Relaxed structures from a DFT study of Y on Mg's site in MgZn7Se8 (F-43m)

They can include metastable forms and reference structures, such as a clean host or a free molecule. Learned potentials proposed many of the starting structures, and made any amorphous part.

A periodic cell (Mg3Se32YZn28, charge +1), relaxed in r2SCAN:
64
Lattice="0 11.4043 0 -11.4043 0 0 0 0 11.4043" pbc="T T T"
Zn -2.914 2.903 0.032
Zn -0.001 5.693 -0.001
Zn -8.501 8.49 0.032
Se -4.287 1.429 1.428
Se -1.429 4.28 1.429
Se -9.974 7.115 1.428
Se -7.121 9.973 1.427
Se -7.138 4.263 1.46
Se -4.248 7.154 1.465
Se -1.53 9.873 1.531
Se -9.845 1.56 1.562
Zn -2.898 0.028 2.896
Zn -5.704 2.865 2.863
Zn -0.033 2.902 2.913
Zn -8.539 5.693 2.862
Zn -2.864 5.703 2.863
Zn -11.374 8.506 2.895
Zn -5.702 8.536 2.862
Zn -8.499 11.372 2.908
Se -1.465 7.154 4.247
Se -4.25 9.935 4.247
Se -1.429 1.427 4.286
Se -7.144 1.47 4.257
Se -9.933 4.256 4.259
Se -4.274 4.28 4.274
Se -7.121 7.122 4.274
Se -9.97 9.973 4.282
Mg -5.694 0 5.693
Zn -8.542 2.858 5.708
Zn -2.864 2.864 5.704
Mg -11.401 5.711 5.693
Zn -5.698 5.699 5.696
Zn -8.534 8.538 5.702
Zn -2.864 8.537 5.698
Zn 0 11.395 5.704
Se -9.975 1.427 7.119
Se -4.258 1.47 7.144
Se -7.121 4.281 7.118
Se -1.461 4.261 7.138
Se -9.93 7.145 7.144
Se -4.275 7.122 7.119
Se -7.138 9.94 7.14
Se -1.429 9.972 7.12
Zn -8.5 0.022 8.498
Zn -11.378 2.903 8.497
Zn -5.714 2.855 8.538
Zn -8.54 5.691 8.539
Zn -2.864 5.692 8.537
Zn -5.699 8.536 8.536
Zn -0.032 8.489 8.5
Zn -2.909 11.372 8.499
Se -1.563 1.56 9.845
Se -9.846 9.838 9.845
Se -4.262 4.254 9.929
Se -7.145 7.145 9.93
Se -7.122 1.426 9.975
Se -9.972 4.279 9.972
Se -1.429 7.114 9.972
Se -4.281 9.972 9.971
Y -11.378 0.026 11.378
Zn -8.497 2.905 11.378
Mg -5.693 5.71 11.4
Zn -2.894 8.505 11.375
Zn -5.703 11.396 11.402

A periodic cell (Mg3Se32YZn28, charge -1), relaxed in r2SCAN:
64
Lattice="0 11.4043 0 -11.4043 0 0 0 0 11.4043" pbc="T T T"
Zn -5.687 0.031 0.03
Zn -11.387 5.799 0.026
Zn -8.49 8.511 0.037
Zn -2.86 8.573 0.02
Zn -2.969 2.955 0.071
Mg -5.757 5.673 0.102
Se -7.212 4.172 1.427
Se -1.41 4.314 1.43
Se -4.291 1.454 1.484
Se -9.939 7.162 1.478
Se -4.228 7.172 1.471
Se -1.445 9.949 1.491
Se -7.112 10.005 1.453
Se -9.854 1.562 1.683
Zn -8.458 5.651 2.818
Zn -8.512 0.003 2.948
Zn -2.842 0.032 2.873
Zn -0.022 2.915 2.946
Zn -5.737 2.961 2.854
Zn -2.84 5.727 2.88
Zn -11.374 8.549 2.886
Zn -5.674 8.561 2.865
Se -4.207 9.944 4.248
Se -7.107 1.49 4.274
Se -1.451 1.46 4.308
Se -9.933 4.315 4.276
Se -4.235 4.301 4.305
Se -7.094 7.138 4.27
Se -1.426 7.158 4.273
Se -9.97 9.977 4.296
Zn -11.395 0.029 5.674
Zn -8.542 2.884 5.682
Zn -5.669 5.726 5.706
Zn -2.821 8.55 5.71
Zn -8.523 8.552 5.676
Mg -5.685 11.399 5.678
Zn -2.802 2.934 5.792
Mg -0.04 5.652 5.777
Se -9.926 1.396 7.051
Se -4.28 1.492 7.105
Se -7.114 4.318 7.124
Se -4.223 7.127 7.135
Se -9.938 7.185 7.1
Se -7.094 9.904 7.122
Se -1.417 10.009 7.129
Se -1.351 4.15 7.288
Zn -8.473 0.02 8.495
Zn -2.781 5.657 8.527
Zn -8.518 5.802 8.532
Zn -0.017 8.502 8.513
Zn -2.984 11.365 8.472
Zn -5.679 2.891 8.555
Zn -5.664 8.533 8.557
Zn -11.065 2.503 8.986
Se -9.819 9.813 9.833
Se -7.04 1.404 9.935
Se -1.787 1.542 9.871
Se -4.279 4.334 9.955
Se -9.944 4.545 9.983
Se -7.087 7.176 9.966
Se -1.447 7.171 9.988
Se -4.29 9.974 10
Zn -9.278 2.201 10.66
Y -11.295 0.207 11.232

A periodic cell (Mg7Se64YZn56, charge +1), relaxed in r2SCAN with forces of up to 0.14 eV/Å left:
128
Lattice="-11.4043 0 11.4043 0 11.4043 11.4043 -11.4043 11.4043 0" pbc="T T T"
Zn -2.912 2.915 0.029
Mg -5.703 5.7 0.015
Zn -8.493 8.495 0.031
Zn -2.906 0.042 2.906
Zn -5.718 2.864 2.865
Zn -0.029 2.915 2.912
Zn -8.545 5.692 2.863
Zn -2.865 5.718 2.865
Zn -11.371 8.505 2.905
Zn -5.693 8.545 2.862
Zn -8.493 11.381 2.912
Se -4.279 4.277 4.28
Se -7.129 7.127 4.279
Se -9.975 9.98 4.286
Se -12.831 12.836 4.288
Mg -5.699 0.012 5.7
Zn -8.546 2.86 5.694
Zn -2.865 2.864 5.718
Mg -11.391 5.705 5.699
Zn -5.706 5.702 5.707
Mg -0.014 5.701 5.704
Zn -8.546 8.545 5.716
Zn -2.862 8.545 5.693
Zn -14.252 8.56 5.711
Zn -11.406 11.408 5.721
Mg -5.702 11.39 5.704
Zn -8.556 14.256 5.716
Se -7.132 4.274 7.133
Se -4.278 7.127 7.131
Se -12.831 9.979 7.133
Se -9.979 12.83 7.134
Se -9.949 7.163 7.164
Se -7.164 9.946 7.165
Se -15.648 12.861 7.165
Se -12.863 15.646 7.166
Zn -8.492 0.033 8.492
Zn -11.377 2.915 8.494
Zn -5.693 2.86 8.546
Zn -8.547 5.715 8.547
Zn -2.862 5.693 8.546
Zn -5.715 8.546 8.547
Zn -0.031 8.495 8.493
Zn -2.911 11.381 8.495
Zn -14.255 5.72 8.554
Zn -17.095 8.558 8.556
Zn -11.403 8.559 8.557
Zn -14.254 11.41 8.558
Zn -8.558 11.403 8.558
Zn -11.409 14.254 8.559
Zn -5.716 14.256 8.556
Zn -8.557 17.098 8.557
Se -7.163 7.162 9.95
Se -9.947 9.945 9.948
Se -12.862 12.86 9.95
Se -15.646 15.644 9.948
Se -9.979 4.285 9.98
Se -12.831 7.132 9.981
Se -15.679 9.979 9.981
Se -4.285 9.98 9.976
Se -18.526 12.83 9.98
Se -7.133 12.83 9.98
Se -9.979 15.677 9.98
Se -12.831 18.525 9.977
Y -11.39 0.006 11.395
Zn -8.493 2.916 11.376
Zn -11.409 5.72 11.409
Mg -5.698 5.705 11.392
Zn -2.905 8.505 11.371
Zn -14.254 8.559 11.409
Zn -8.557 8.558 11.403
Zn -17.092 11.405 11.407
Mg -11.405 11.402 11.406
Zn -5.72 11.408 11.407
Zn -14.252 14.253 11.403
Zn -8.559 14.254 11.409
Zn -11.405 17.092 11.406
Se -12.836 4.285 12.837
Se -9.98 7.132 12.832
Se -18.527 9.976 12.836
Se -7.132 9.979 12.832
Se -15.678 12.829 12.831
Se -4.287 12.837 12.832
Se -12.831 15.677 12.832
Se -9.976 18.525 12.832
Se -15.648 7.163 12.863
Se -12.864 9.946 12.864
Se -9.949 12.861 12.863
Se -7.166 15.646 12.864
Se -18.547 15.668 12.875
Se -15.659 18.555 12.869
Se -21.257 12.96 12.956
Se -12.955 21.264 12.956
Zn -8.555 5.72 14.255
Zn -11.409 8.559 14.255
Zn -5.711 8.56 14.253
Zn -14.253 11.403 14.253
Zn -8.558 11.41 14.254
Zn -17.095 14.257 14.255
Zn -11.402 14.253 14.253
Zn -14.252 17.102 14.253
Se -12.862 7.163 15.649
Se -15.646 9.946 15.647
Se -7.164 12.861 15.649
Se -9.947 15.644 15.647
Se -9.98 9.979 15.679
Se -12.831 12.829 15.679
Se -18.546 12.875 15.668
Se -21.338 15.667 15.665
Se -15.679 15.684 15.68
Se -18.53 18.535 15.681
Se -12.868 18.555 15.661
Se -15.659 21.345 15.659
Zn -8.556 8.558 17.095
Zn -11.407 11.405 17.092
Zn -14.254 14.258 17.095
Zn -17.107 17.11 17.107
Se -12.835 9.976 18.527
Se -9.979 12.831 18.526
Se -15.666 12.876 18.548
Se -18.534 15.682 18.534
Se -12.874 15.668 18.548
Se -21.341 18.548 18.548
Se -15.68 18.536 18.53
Se -18.547 21.341 18.547
Se -21.25 21.253 21.25
Se -12.953 12.958 21.261
Se -15.665 15.667 21.338
Se -18.547 18.548 21.342

A periodic cell (Mg3Se32YZn28, charge +1), relaxed in HSE06 with forces of up to 0.18 eV/Å left:
64
Lattice="0 11.4043 0 -11.4043 0 0 0 0 11.4043" pbc="T T T"
Zn -2.909 2.9 0.03
Zn -0.001 5.696 0
Zn -8.502 8.493 0.029
Zn -5.704 11.398 -0.001
Se -4.279 1.421 1.423
Se -1.424 4.276 1.422
Se -9.979 7.122 1.422
Se -7.126 9.977 1.422
Se -7.136 4.267 1.46
Se -4.251 7.15 1.462
Se -1.517 9.884 1.517
Se -9.857 1.545 1.551
Zn -2.895 0.023 2.893
Zn -5.7 2.855 2.853
Zn -0.033 2.9 2.908
Zn -8.548 5.701 2.854
Zn -2.854 5.699 2.854
Zn -11.376 8.508 2.892
Zn -5.704 8.546 2.853
Zn -8.501 11.371 2.906
Se -1.424 1.421 4.279
Se -7.142 1.466 4.258
Se -9.937 4.259 4.258
Se -4.272 4.276 4.272
Se -7.125 7.128 4.272
Se -1.463 7.151 4.25
Se -4.252 9.937 4.251
Se -9.977 9.977 4.278
Mg -5.693 0 5.691
Zn -8.551 2.851 5.707
Zn -2.854 2.854 5.7
Mg -11.401 5.711 5.692
Zn -5.701 5.699 5.7
Zn -8.545 8.546 5.7
Zn -2.855 8.547 5.703
Zn 0 11.398 5.703
Se -9.977 1.421 7.127
Se -4.259 1.465 7.141
Se -7.127 4.273 7.126
Se -1.46 4.266 7.135
Se -9.936 7.143 7.142
Se -4.273 7.128 7.123
Se -7.134 9.941 7.135
Se -1.423 9.977 7.124
Zn -8.5 0.016 8.499
Zn -11.382 2.901 8.498
Zn -5.709 2.85 8.549
Zn -8.549 5.694 8.548
Zn -2.856 5.7 8.546
Zn -5.699 8.546 8.545
Zn -0.031 8.492 8.501
Zn -2.907 11.371 8.5
Se -1.551 1.544 9.857
Se -4.26 4.259 9.935
Se -7.142 7.143 9.935
Se -9.861 9.85 9.859
Se -7.128 1.421 9.976
Se -9.977 4.275 9.976
Se -1.424 7.12 9.978
Se -4.278 9.977 9.978
Y -11.379 0.023 11.379
Zn -8.498 2.903 11.381
Mg -5.692 5.71 11.399
Zn -2.891 8.508 11.376

A periodic cell (Mg3Se32YZn28, net moment 1 μB), relaxed in HSE06:
64
Lattice="0 11.4043 0 -11.4043 0 0 0 0 11.4043" pbc="T T T"
Zn -2.909 2.9 0.032
Mg -5.695 5.706 -0.001
Zn 0 5.697 -0.001
Zn -8.501 8.492 0.031
Zn -5.704 11.401 -0.001
Se -4.284 1.426 1.423
Se -1.427 4.278 1.426
Se -9.976 7.117 1.423
Se -7.123 9.974 1.426
Se -9.852 1.55 1.548
Se -7.136 4.265 1.466
Se -4.25 7.151 1.462
Se -1.539 9.863 1.538
Zn -2.893 0.034 2.892
Zn -5.695 2.86 2.853
Zn -0.033 2.899 2.908
Zn -8.542 5.706 2.853
Zn -2.858 5.695 2.858
Zn -11.367 8.509 2.892
Zn -5.706 8.543 2.857
Zn -8.502 11.369 2.907
Se -1.462 7.151 4.249
Se -4.25 9.938 4.249
Se -1.424 1.425 4.284
Se -7.142 1.467 4.258
Se -9.934 4.259 4.258
Se -4.276 4.278 4.276
Se -7.123 7.125 4.275
Se -9.975 9.977 4.283
Zn -8.55 2.851 5.711
Zn -2.854 2.86 5.694
Zn -5.702 5.699 5.701
Mg 0 5.706 5.694
Zn -8.541 8.547 5.694
Zn -2.858 8.543 5.705
Mg -5.695 11.401 5.694
Zn 0 11.401 5.703
Se -9.978 1.423 7.124
Se -4.259 1.466 7.141
Se -7.126 4.275 7.125
Se -1.466 4.265 7.135
Se -9.934 7.142 7.141
Se -4.276 7.125 7.122
Se -7.136 9.935 7.135
Se -1.426 9.974 7.122
Zn -8.489 0.025 8.488
Zn -11.375 2.912 8.489
Zn -5.712 2.851 8.549
Zn -8.549 5.689 8.549
Zn -2.854 5.706 8.54
Zn -5.694 8.547 8.54
Zn -0.032 8.492 8.5
Zn -2.908 11.368 8.501
Se -9.85 9.85 9.85
Se -1.55 1.551 9.85
Se -4.259 4.259 9.933
Se -7.142 7.142 9.933
Se -7.125 1.423 9.977
Se -9.978 4.277 9.977
Se -1.424 7.117 9.975
Se -4.284 9.977 9.975
Y -11.398 0.003 11.395
Zn -8.489 2.912 11.374
Zn -2.892 8.509 11.367

A periodic cell (Mg3Se32YZn28, charge -1), relaxed in HSE06:
64
Lattice="0 11.4043 0 -11.4043 0 0 0 0 11.4043" pbc="T T T"
Zn -5.687 0.033 0.032
Zn -11.392 5.792 0.025
Zn -8.492 8.505 0.042
Zn -2.854 8.57 0.013
Zn -2.973 2.961 0.073
Mg -5.764 5.668 0.106
Se -7.233 4.154 1.396
Se -1.411 4.312 1.432
Se -7.112 10 1.448
Se -4.296 1.462 1.485
Se -9.945 7.154 1.482
Se -4.232 7.168 1.462
Se -1.441 9.961 1.482
Se -9.85 1.558 1.674
Zn -5.746 2.972 2.845
Zn -8.454 5.644 2.812
Zn -8.5 0.003 2.942
Zn -2.842 0.04 2.868
Zn -0.014 2.923 2.939
Zn -2.842 5.722 2.876
Zn -11.378 8.553 2.886
Zn -5.681 8.556 2.862
Se -4.214 9.953 4.246
Se -7.105 1.494 4.276
Se -1.441 1.464 4.303
Se -9.935 4.322 4.28
Se -4.237 4.296 4.305
Se -7.101 7.134 4.273
Se -1.424 7.15 4.275
Se -9.966 9.982 4.295
Zn -11.399 0.025 5.68
Mg -5.686 -0.001 5.682
Zn -8.543 2.888 5.686
Zn -5.671 5.721 5.708
Zn -2.83 8.548 5.709
Zn -8.524 8.554 5.683
Zn -2.788 2.939 5.788
Mg -0.047 5.645 5.786
Se -9.928 1.402 7.05
Se -4.28 1.5 7.107
Se -7.119 4.319 7.125
Se -4.224 7.119 7.142
Se -9.943 7.178 7.099
Se -7.097 9.914 7.126
Se -1.422 10.002 7.131
Se -1.333 4.132 7.302
Zn -8.479 0.024 8.495
Zn -2.775 5.644 8.527
Zn -8.514 5.802 8.531
Zn -0.015 8.501 8.513
Zn -2.988 11.362 8.472
Zn -5.685 2.901 8.555
Zn -5.661 8.539 8.556
Zn -11.049 2.485 8.995
Se -9.822 9.819 9.843
Se -7.032 1.405 9.93
Se -1.787 1.548 9.869
Se -4.286 4.337 9.959
Se -9.946 4.543 9.975
Se -7.082 7.173 9.969
Se -1.445 7.164 9.983
Se -4.292 9.976 10.005
Zn -9.243 2.222 10.679
Y -11.296 0.217 11.235

A periodic cell (Mg3Se32YZn28, charge +1), relaxed in DD-RSH-CAM:
64
Lattice="0 11.4043 0 -11.4043 0 0 0 0 11.4043" pbc="T T T"
Zn -2.913 2.904 0.03
Zn -0.001 5.696 0
Zn -8.498 8.489 0.029
Zn -5.704 11.398 -0.001
Se -4.279 1.42 1.423
Se -1.424 4.274 1.422
Se -9.98 7.122 1.422
Se -7.128 9.977 1.422
Se -7.127 4.276 1.455
Se -4.258 7.143 1.458
Se -1.517 9.884 1.517
Se -9.856 1.547 1.553
Zn -2.898 0.023 2.896
Zn -5.7 2.855 2.853
Zn -0.032 2.903 2.912
Zn -8.548 5.701 2.853
Zn -2.853 5.699 2.853
Zn -11.377 8.505 2.895
Zn -5.704 8.547 2.853
Zn -8.497 11.372 2.91
Se -1.424 1.42 4.279
Se -7.135 1.462 4.266
Se -9.941 4.266 4.266
Se -4.272 4.276 4.272
Se -7.125 7.128 4.272
Se -1.459 7.144 4.258
Se -4.26 9.941 4.258
Se -9.978 9.977 4.278
Mg -5.691 0.001 5.69
Zn -8.552 2.85 5.707
Zn -2.854 2.854 5.7
Mg -11.4 5.712 5.691
Zn -5.701 5.699 5.7
Zn -8.545 8.547 5.699
Zn -2.855 8.547 5.703
Zn 0 11.398 5.703
Se -9.978 1.42 7.128
Se -4.267 1.461 7.135
Se -7.128 4.272 7.126
Se -1.455 4.275 7.126
Se -9.94 7.136 7.135
Se -4.273 7.128 7.124
Se -7.126 9.945 7.126
Se -1.423 9.977 7.126
Zn -8.496 0.015 8.494
Zn -5.71 2.85 8.549
Zn -11.383 2.906 8.493
Zn -8.549 5.694 8.548
Zn -2.855 5.7 8.546
Zn -5.698 8.546 8.545
Zn -0.031 8.488 8.498
Zn -2.91 11.371 8.497
Se -1.553 1.546 9.855
Se -4.268 4.266 9.94
Se -7.135 7.135 9.939
Se -9.859 9.848 9.857
Se -7.13 1.42 9.977
Se -9.978 4.273 9.977
Se -1.424 7.12 9.979
Se -4.278 9.977 9.979
Y -11.379 0.023 11.379
Zn -8.493 2.907 11.382
Mg -5.691 5.711 11.398
Zn -2.894 8.505 11.377

A periodic cell (Mg3Se32YZn28, charge -1), relaxed in DD-RSH-CAM with forces of up to 0.15 eV/Å left:
64
Lattice="0 11.4043 0 -11.4043 0 0 0 0 11.4043" pbc="T T T"
Zn -5.68 0.032 0.036
Zn -11.394 5.792 0.03
Zn -8.496 8.504 0.04
Zn -2.861 8.563 0.016
Zn -2.978 2.959 0.069
Mg -5.775 5.667 0.103
Se -7.25 4.139 1.363
Se -1.412 4.307 1.427
Se -7.114 9.998 1.447
Se -4.295 1.458 1.49
Se -9.951 7.16 1.483
Se -4.246 7.152 1.462
Se -1.438 9.961 1.477
Se -9.86 1.544 1.68
Zn -5.755 2.969 2.835
Zn -8.462 5.639 2.795
Zn -2.845 0.036 2.871
Zn -0.011 2.93 2.94
Zn -2.84 5.721 2.874
Zn -11.384 8.55 2.893
Zn -5.682 8.557 2.861
Zn -8.491 11.402 2.948
Se -7.099 1.491 4.28
Se -1.441 1.46 4.297
Se -9.938 4.333 4.282
Se -4.241 4.295 4.299
Se -7.101 7.123 4.261
Se -1.423 7.14 4.287
Se -9.969 9.98 4.295
Se -4.222 9.956 4.254
Mg -5.689 0 5.681
Zn 0 0.022 5.678
Zn -8.544 2.89 5.683
Zn -5.671 5.723 5.706
Zn -8.521 8.554 5.678
Zn -2.831 8.55 5.709
Zn -2.783 2.934 5.781
Mg -0.043 5.646 5.789
Se -9.929 1.401 7.039
Se -4.286 1.493 7.094
Se -7.119 4.318 7.125
Se -4.219 7.115 7.142
Se -9.946 7.179 7.09
Se -7.097 9.924 7.124
Se -1.423 10.004 7.134
Se -1.315 4.128 7.299
Zn -8.494 0.034 8.507
Zn -2.764 5.642 8.531
Zn -8.508 5.81 8.526
Zn -0.013 8.501 8.513
Zn -2.991 11.364 8.473
Zn -5.677 2.906 8.553
Zn -5.659 8.54 8.553
Zn -11.044 2.49 8.989
Se -7.019 1.407 9.934
Se -1.781 1.535 9.882
Se -9.836 9.824 9.855
Se -4.29 4.352 9.965
Se -9.943 4.55 9.975
Se -7.077 7.173 9.974
Se -1.444 7.168 9.989
Se -4.29 9.973 10.008
Zn -9.198 2.268 10.727
Y -11.291 0.226 11.226

A periodic cell (Mg3Se32YZn28, net moment 1 μB), relaxed in DD-RSH-CAM:
64
Lattice="0 11.4043 0 -11.4043 0 0 0 0 11.4043" pbc="T T T"
Zn -2.909 2.901 0.029
Mg -5.694 5.707 -0.001
Zn -0.001 5.694 0
Zn -8.499 8.492 0.028
Zn -5.707 11.4 0
Y -0.003 11.398 -0.001
Se -4.284 1.426 1.421
Se -1.427 4.275 1.427
Se -9.976 7.117 1.421
Se -7.126 9.974 1.426
Se -9.856 1.545 1.54
Se -7.126 4.275 1.461
Se -4.256 7.145 1.455
Se -1.539 9.862 1.539
Zn -2.893 0.035 2.893
Zn -5.696 2.86 2.853
Zn -0.03 2.9 2.907
Zn -8.542 5.705 2.853
Zn -2.857 5.697 2.856
Zn -11.366 8.508 2.893
Zn -5.705 8.544 2.856
Zn -8.501 11.372 2.907
Se -1.422 1.425 4.284
Se -7.136 1.461 4.266
Se -9.94 4.265 4.266
Se -4.276 4.278 4.275
Se -7.123 7.125 4.275
Se -1.456 7.145 4.255
Se -4.257 9.944 4.256
Se -9.975 9.979 4.284
Zn -8.55 2.851 5.711
Zn -2.854 2.859 5.695
Zn -5.703 5.698 5.702
Mg 0 5.707 5.693
Zn -8.541 8.547 5.695
Zn -2.857 8.544 5.703
Mg -5.694 11.401 5.693
Zn -0.001 11.4 5.706
Se -9.979 1.422 7.126
Se -4.267 1.461 7.135
Se -7.127 4.273 7.126
Se -1.461 4.275 7.125
Se -9.94 7.134 7.135
Se -4.276 7.125 7.122
Se -7.126 9.939 7.125
Se -1.427 9.974 7.125
Zn -8.486 0.022 8.485
Zn -11.378 2.915 8.485
Zn -5.712 2.85 8.549
Zn -8.55 5.689 8.549
Zn -2.854 5.705 8.541
Zn -5.695 8.547 8.541
Zn -0.029 8.493 8.5
Zn -2.908 11.371 8.5
Se -1.543 1.547 9.855
Se -4.267 4.265 9.939
Se -7.135 7.134 9.938
Se -9.854 9.857 9.854
Se -7.127 1.422 9.978
Se -9.979 4.274 9.978
Se -1.422 7.117 9.975
Se -4.284 9.979 9.975
Zn -8.486 2.915 11.378
Zn -2.892 8.509 11.366
